Tl2Fe2USe4 in C2/m, monoclinic by hybrid DFT (HSE06) → theoretical Eg (one spin channel) 1.95 eV